DFT results

According to DFT (PBEsol), Rh self-diffusion along the Σ3 (111)[1-10] symmetric tilt grain boundary in fcc Rh (remark: the same calculation in r2SCAN missed its lab check) has an Arrhenius activation energy for diffusion along [11̄0], including any point-defect formation term of 3.62 eV, an Arrhenius activation energy for diffusion along [112̄], including any point-defect formation term of 3.62 eV and a minimum activation energy over directions, referenced to bulk diffusion of -0.45 eV.

At the DFT (PBEsol) level, O diffusion along the (10-13)[1-210] symmetric tilt grain boundary in hcp Ru (remark: the same calculation in r2SCAN missed its lab check) shows an Arrhenius activation energy for diffusion along [12̄10], including any point-defect formation term of 0.61 eV, an Arrhenius activation energy for diffusion along [303̄2̄], including any point-defect formation term of 2.09 eV, a minimum activation energy over directions, referenced to bulk diffusion of -0.43 eV and a Qgb − Qv + E_seg (minimum over directions, E_seg < 0 for segregation) of -1.59 eV.

According to DFT (r2SCAN), Mo self-diffusion along the Σ9 (221)[1-10] symmetric tilt grain boundary in bcc Mo (remark: this method missed its lab check) has an Arrhenius activation energy for diffusion along [11̄0], including any point-defect formation term of 0.63 eV, an Arrhenius activation energy for diffusion along [114̄], including any point-defect formation term of 2.20 eV and a minimum activation energy over directions, referenced to bulk diffusion of -3.79 eV.

At the RPBE level, bulk diffusion of O in fcc Cu (remark: the same calculation in r2SCAN missed its lab check) shows a diffusion activation energy Q, including any defect formation of 0.47 eV.

At the DFT (PBEsol) level, S diffusion within the Σ5 symmetric tilt grain boundary with (210) boundary plane and [001] tilt axis in fcc Ag (remark: the same calculation in r2SCAN missed its lab check; may depend on the cell's width) shows an Arrhenius activation energy for diffusion along [001], including any point-defect formation term of 0.74 eV, a minimum activation energy over directions, referenced to bulk diffusion of -0.74 eV and a Qgb − Qv + E_seg (minimum over directions, E_seg < 0 for segregation) of -1.39 eV.

According to DFT (r2SCAN), bulk diffusion of Ag in fcc Au (remark: this method missed its lab check) has a diffusion activation energy Q, including any defect formation of 0.98 eV.